Calculated properties

Ni4Ir, (100)-oriented film, about 8 Å thick ({310} on the underlying cubic axes), with Fe for the outermost Ni | HISS (remark: doubtful) | work function: 4.02 eV
WNb3(0001) in R-3m, rhombohedral, 5.6 Å film | SCAN+rVV10 | work function: 3.68 eV
ZnTi2Ge3(010) in Amm2, orthorhombic, 5.5 Å film | DFT-HSE06 (remark: doubtful: the cells may differ in a second way, such as a distortion that only some of them made, so their differences needn't come from the stated change) | work function: 4.49 eV
NiIrY2(010) in P21/m, monoclinic, 4.1 Å film | HISS+SOC | work function: 3.28 eV
CaMnSb2 in P4/nmm, (101) surface, 4.0 Å film | DFT-PBEsol (remark: not the ground state) | work function: 4.10 eV
Pt2Fe, (10-10)-oriented film, about 15 Å thick, with Os for the outermost Fe | DFT-PBEsol | work function: 5.04 eV
FeZr3(110) in P4/mmm, tetragonal, 9.0 Å film | MS-B86bl (remark: doubtful) | work function: 3.71 eV
Mo2W3Nb(001) in Imma, orthorhombic, 9.0 Å film | DFT-HSE06 | work function: 4.67 eV
AlCu2Ni(100) in I4/mmm, tetragonal, 3.5 Å film | vdW-DF2 | work function: 4.67 eV
In2IrSr, (001)-oriented film, about 8 Å thick, with Ga for the outermost In | rMS-RPBEl (remark: doubtful) | work function: 3.54 eV
Pt4B(0001) in R-3m, rhombohedral, 10.5 Å film | vdW-DF3-opt2 | work function: 5.72 eV
Ga2Ca3Ge2(100) in Immm, orthorhombic, 10.1 Å film | DFT-r2SCAN | work function: 3.79 eV
AlB2 in P6/mmm, (10-11) surface, 10.2 Å film | optB88-vdW | work function: 4.31 eV
Sr2N2F(010) in C2/c, monoclinic, 6.3 Å film | DFT-r2SCAN | work function: 2.18 eV
Sr2NiO3Cl in P4/nmm, (100) surface, 5.7 Å film | r²SCAN+rVV10 | work function: 4.48 eV
Mg4In4Sn in I4/mmm, (001) surface, 6.6 Å film | v2-sregTM | work function: 4.03 eV
Al4PtRu(11-20) in R-3m, rhombohedral, 6.2 Å film | DFT-PBEsol | work function: 4.41 eV
CuY2As2, (11-20)-oriented film, about 8 Å thick (on the ordered crystal's own axes), with Li for the outermost Cu | DFT (LDA) | work function: 2.94 eV
WPt2, (010) film, about 8 Å thick, with Pd for the outermost Pt | DFT-r2SCAN | work function: 4.86 eV
V8Ir in I4/mmm, (100) surface, 4.4 Å film | DFT-r2SCAN | work function: 3.73 eV
Hf4MoGe3 in I4/mcm, (101) surface, 11.7 Å film | DFT-HSE06 | work function: 3.77 eV
SnIrY(001) in Pnma, orthorhombic, 4.0 Å film | DFT-r2SCAN | work function: 3.13 eV
Pt4NiAu in P4/mmm, (110) surface, 7.8 Å film | DFT-r2SCAN | work function: 5.42 eV
Ta3Se4(0001) in P63/m, hexagonal, 8.5 Å film | DFT-r2SCAN | work function: 4.26 eV